Computed values

compound; space group; case; theory; result
CuAl₃P₂Se₂; P4̄m2, #115; -; PET-OMAD-S (machine-learned potential); cell volume per atom 20.8 Å^3/atom
Au₄Cu; I4/mmm, #139; -; LDA; cell volume per atom 15.6 Å^3/atom
Zr₂VB₄; Immm, #71; -; r²SCAN; distance from B to its farthest first-shell neighbor 1.772 Å
Mg₅Cu; P6̄2m, #189; -; HSE06; mean density of states in a window of roughly ±0.2 eV centred on EF 0.257 states/eV per atom
Y3ZnCd2In6; C2/m; -; r²SCAN; cell volume per atom 23.4 Å^3/atom
KAgF2; P63/mmc; +1.5% biaxial strain in the (11-20) plane; r2SCAN+D3(BJ); "lowest optical phonon frequency at Γ (imaginary shown as negative) 34.43 cm⁻¹; mean electronic dielectric constant ε∞ 2.567; static refractive index n(0) averaged over directions 1.602"
Ba₂RuTlO₆; Fm3̄m, #225; on the lattice of Ba2RuAlO6; HSE06; theoretical VBM–CBM gap 2.46 eV
Ba₃CaSn₂Bi₂; Fmmm, #69; -; PET-OMat-S (machine-learned potential); formation energy from the elements -0.62 eV per atom